interstitial Cu atom in phosphosilicate glass with P/Si ratio 1/8, averaged over the lowest-energy site in each cell | PBEsol on r2SCAN geometries (remark: not checked against measurements; the glass is a bond-switching model) | (2+/+) level relative to the valence band maximum 0.02 eV | (+/−) level relative to the valence band maximum 3.19 eV
gas-phase reaction Al(CH3CH(CH3)O)(CH3)2 + cyclo[OSiH2OSiH2OSiH2] → Al(OSiH2OSiH2OSiH2OCH(CH3)2)(CH3)2, second reactant: a molecular model of a siloxane ring of three Si; surface modeled: silica | transition-state theory with Eckart tunneling on PW6B95-D3(BJ)//ωB97X-D3(BJ) (remark: not checked against measurements; overstated, as the saddle lies below the reactants) | log10 rate constant (cm3 molecule-1 s-1, 100 °C, high-P limit) -9.6 | log10 rate constant (cm3 molecule-1 s-1, 200 °C, high-P limit) -9.5 | log10 rate constant (cm3 molecule-1 s-1, 300 °C, high-P limit) -9.7 | log10 rate constant (cm3 molecule-1 s-1, 400 °C, high-P limit) -10.3
amorphous ternary oxide containing indium and gallium in a mole ratio of 2 to 1, In atom (neighbours O at 2.06, 2.09, 2.17, 2.17 and 2.46 Å; nearest metal Ga at 3.11 Å; 3.68 Å from the defect) at an O vacancy holding one H (charge 0; as H on metal; the missing O was bonded to 2 In and 1 Ga; nearest metals In at 1.9 Å, In at 2.0 Å, Ga at 2.7 Å, In at 3.4 Å and In at 3.6 Å) | LAK on r2SCAN geometries (remark: not checked against measurements; a learned potential made the glass; it may ionize in a larger cell; the isotropic part lacks core polarization; this form is never the stable one in HSE06) | ¹¹⁵In Fermi contact hyperfine coupling 151 MHz | smallest-magnitude eigenvalue of the In-115 hyperfine matrix 125 MHz | ¹¹⁵In A-tensor principal value (middle by absolute value) 131 MHz | ¹¹⁵In HFCC (largest-magnitude principal component) 196 MHz
hydroxylated monoclinic ZrO2(-111), with 4.5 bridging OH per nm², reaction O-H* + Mo(C6H6)2 → O-Mo(C6H6)(C6H6·H)*, 1.33 nm² cell | optB88-vdW//r2SCAN+rVV10 (remark: r2SCAN+rVV10 missed its lab check on barriers; a lower path may exist; from a constrained structure, not a true saddle) | activation energy Ea referenced to the adsorbed state 2.66 eV
gallium nitride (GaN), Ga-site Be, total magnetic moment 1 μB for q = 0 and 0 μB for q = -1 | HISS (remark: this level is far from its measurements; such values missed their lab check) | vertical transition energy for radiative electron capture, initial charge state 0 1.87 eV | Franck-Condon photoionization energy for hole release from charge 0 2.19 eV
[ZrCl2(H2O)6]²⁺ in aqueous solution, triangular dodecahedral, 2S+1 = 1 | B3LYP-D4/C-PCM with no outer waters | highest ν_harm 3810 cm-1
rutile TiO2 with 1 Ti replaced by Al and 1 O by F in a supercell of 8 formula units, most stable configuration found, (101)-oriented film pseudomorphic on SnO2, P1 symmetry, axes of the ideal rutile cell | DFT (LDA) (remark: not checked against measurements; for one orientation of the dopants) | a-axis length 4.706 Å | cell parameter along the b axis 4.725 Å | lattice parameter c 2.888 Å | volume per f.u. 32.01 Å^3 | greatest deviation of any interaxial angle from 90° 4.2 °
a free-standing (100) film of 3 cation layers cut from antipolar orthorhombic (Pbca) HfO2, indexed on a 10.0 × 5.2 × 5.0 Å cell, bare | one-shot HSE06 on r2SCAN+rVV10 orbitals and geometries (remark: this method missed its lab check; it may have no barrier to the lower form; only metastable; the k-mesh can miss a band edge) | IP (bulk VBM, higher-vacuum-level side) 8.85 eV | depth of the bulk valence band maximum below the lower of the two surface vacuum levels 8.61 eV
4H-SiC in P63mc, interstitial Si, net spin 1 μB at charge +1 and 0 μB at charge 0 | HISS (remark: a lower state was found; one charge is never the lowest (negative U); such values missed their lab check) | free-to-bound emission linewidth at 0 K (electron capture in charge state +1) 0.41 eV | full width at half maximum of the emission band at 0 K for hole capture at charge 0 0.44 eV
gas-phase reaction TaEtF4 → TaHF4 + C2H4 | r2SCAN-D4//PBE0-D3(BJ) (remark: not checked against measurements; the saddle lies below the separated products) | enthalpy of activation at 298 K (one step) 140.4 kJ mol⁻¹
amorphous SiO2 with 1.4 free OH groups per nm², one impact of a neutral 25 eV Ar atom, incident along the normal, on a line that passes 0.34 Å from O 0.6 Å below the top and 1.46 Å from Si 1.2 Å below the top, slab at 0 K | r2SCAN molecular dynamics (remark: one trajectory, not a mean; a learned potential made the glass) | maximum depth d_max of Ar below the topmost host atom (negative above it) 2.43 Å | closest approach d_min of the incident particle to any H atom 2.76 Å | closest approach d_min of the incident particle to any O atom 1.66 Å | closest approach d_min of the incident particle to any Si atom 2.01 Å
a-InGaZnO4 cooled at a rate of 3 × 10¹² K/s, O atom (bonded to 2 In, 1 Ga and 1 Zn; 3.86 Å from the defect) (the lower in shift of 2 such) at interstitial H (charge +1; as a hydroxyl; nearest metals Ga at 2.3 Å, Ga at 2.4 Å, In at 2.6 Å, Ga at 3.0 Å and Ga at 3.0 Å) | DFT (r2SCAN) (remark: not checked against measurements; a learned potential made the glass; without the cell's charged background, about 0.2 eV higher per unit of positive charge; with the core hole its sign may differ) | initial-state ΔBE(O 1s) vs. the O mean in the defect-free film 0.25 eV | ΔEB(O 1s, initial state) with respect to the same site in the defect-free cell 0.07 eV
gas-phase ion-pair process e⁻ + SiH2(OH) → SiH2⁺ + OH⁻ + e⁻ | PBE0-D3(BJ)//ωB97X-D3(BJ) (remark: not checked against measurements) | thermodynamic energy threshold E_thr at 0 K 11.67 eV
As + Y system (two neutral atoms in free space), lowest-lying state found, measured from the free-atom dissociation limit | scalar-relativistic r2SCAN (remark: not checked against measurements) | V(r = 1.3 Å) 45.99 eV | V(r = 1.4 Å) 30.37 eV | V(r = 1.5 Å) 19.83 eV | V(r = 1.6 Å) 12.32 eV | V(r = 1.8 Å) 3.679 eV | V(r = 2 Å) -0.693 eV
He + Rb system (two neutral atoms in free space), lowest state identified, spin-unrestricted SCF | scalar-relativistic r2SCAN | number of spin-up minus spin-down electrons with the atoms 0.7 Å apart 1 | number of spin-up minus spin-down electrons with the atoms 0.8 Å apart 1 | number of spin-up minus spin-down electrons with the atoms 0.9 Å apart 1 | number of spin-up minus spin-down electrons with the atoms 1 Å apart 1 | number of spin-up minus spin-down electrons with the atoms 1.1 Å apart 1 | number of spin-up minus spin-down electrons with the atoms 1.2 Å apart 1
W in place of one Si atom 0.3 Å below the Ni/Si-terminated NiSi(111) surface, axes b < a < c, W relaxes off the site | rev-vdW-DF2 (remark: this method missed its lab check on pure metals) | W-for-Si substitution energy vs. solid tungsten and silicon 2.67 eV | solute segregation energy (zero at the corresponding site 4.9 Å deep, negative where this site is more stable) -0.32 eV